Simulation summary

Ba2In2AsP (space group Pmn21) by rMS-RPBEl (remark: doubtful: it includes the strain energy of another functional's geometry) => heat of formation -0.82 eV atom⁻¹
CdSn4Se5 (space group I4/m) by r2SCAN meta-GGA (remark: doubtful: the gap is so narrow that the bands may be crossed or inverted) => computed band-gap energy 0.11 eV
InGa3Sb4 (space group Pm), Sn substituting for Ga (site 2 of 3), 1 in 12 by MS1 => computed E_LUMO − E_HOMO 0.000 eV
PtPdNi2Si3Ge (space group Pm) by DFT (PBEsol) => computed band-gap energy 0.00 eV
SrPbZnReO6 (space group I-4) by SevenNet-l3i5 (machine-learned potential) => heat of formation -1.73 eV atom⁻¹
Ca2Au3Bi (space group P6/mmm), Mg substituting for Ca (next to 8 Au, 4 Bi and 2 Ca), 25% Mg by r2SCAN meta-GGA (remark: doubtful: the k-mesh, or the interpolation on it, may be too coarse) => ΔV/V (per-atom volumes) -2.857 %
Sc8RuPtPd4Zn2 (space group C2/m) by HSE06 hybrid DFT => density of states within about 0.4 eV of the Fermi energy 0.450 states/eV per atom, mixing energy relative to Sc4RuPd2Zn and Sc4PtPd2Zn in the R-3m structure -4.382 meV atom⁻¹
luzonite Cu3AsS4, Se(Cu) (site 1 of 2), substituted fraction x = 1/12 by DFT (PBEsol) => energy of substitution 2.04 eV
Ba4Mg5La (space group P4/mmm) by SevenNet-0 (machine-learned potential) => elastic stiffness c44 14.15 GPa, Voigt-Reuss-Hill Poisson ratio ν_VRH 0.319, longitudinal wave velocity of the polycrystalline aggregate 2.918 km/s, vt (polycrystal) 1.505 km/s, Debye temperature from elastic wave velocities 147.4 K
ZrAu2Ga(110) surface (space group Fm-3m), 11.6 Å thin film by r2SCAN+rVV10+SOC => computed band-gap energy 0.00 eV
Cu6BiO8 (space group Fm-3m), neutral O(i), 30-atom host supercell, chemical potentials taken from the elemental phases by SevenNet-0 (machine-learned potential) => defect formation enthalpy ΔHf 0.57 eV
SrRuFeO6 (space group P312) by r2SCAN+rVV10 => V/N 12.9 A^3/atom
FeCo3Ni (space group R3m), Cr(Fe), substituted fraction x = 1/7 by SevenNet-l3i5 (machine-learned potential) => energy of substitution 0.04 eV
Al3PAsSb (space group C222), N(As), N doping level: 8.33% by DFT (PBEsol) => computed widest gap in the density of states around EF 0.714 eV, computed E_LUMO − E_HOMO 0.714 eV
Y3PtGa3 (space group P-1), Ge(Ga) (next to 1 Ga and 3 Pt), substituted fraction x = 1/12 by optB88-vdW (remark: doubtful: it includes the strain energy of another functional's geometry) => energy of substitution -0.12 eV
LaAuO3(100) surface (space group P21/m), 11.4 Å thin film by DFT (PBEsol) => electron affinity 2.58 eV
MgRu2Ge2 (space group P4/mbm), Fe substituting for Ru, 1 in 12 by HSE06 hybrid DFT => density of states within about 0.4 eV of the Fermi energy 0.287 states/eV per atom
LaNiO2 (space group P4/mmm), Cr(Ni), substituted fraction x = 1/8 by r2SCAN+rVV10 => density of states within about 0.4 eV of the Fermi energy 0.089 states/eV per atom, spin polarization P close to the Fermi level -36.13 %, net μ_spin per cell 2.361 μB, highest spin moment of any atom 2.732 μB
Ba2Cu3O5 (space group C2/m), Cr(Cu) (4-fold site), substituted fraction x = 1/15 by r2SCAN+rVV10 (remark: doubtful: it includes the strain energy of another functional's geometry) => energy of substitution -2.63 eV
MnFe2Si (space group Fm-3m), Pb substituting for Mn, 1 in 8 by PBEsol+DMFT => largest long-lived d-shell local moment in the paramagnetic state 2.830 μB, maximum equal-time d-shell moment 3.137 μB
Mg2Hg4MnZnTe8 (space group I-42m) by r2SCAN+rVV10 => magnetization M 0.31 μB per atom
SrCaMg8Ge6 (space group I4/mmm) by r2SCAN meta-GGA => density of states within about 0.4 eV of the Fermi energy 0.146 states/eV per atom, mixing energy relative to SrMg4Ge3 and CaMg4Ge3 in the P4/mmm structure 1.034 meV atom⁻¹
NaZnSeH (space group R-3m), Cu substituting for Zn, 1 in 8 by SCAN0 => computed E_LUMO − E_HOMO 2.134 eV, net μ_spin per cell 1 μB, highest spin moment of any atom 0.534 μB
Ir4Co5(110) surface (space group I4/mmm), 11.0 Å thin film by DFT-LDA => density of states within about 0.2 eV of the Fermi energy 1.730 states/eV per atom, spin polarization P close to the Fermi level -21.34 %, highest spin moment of any atom 1.482 μB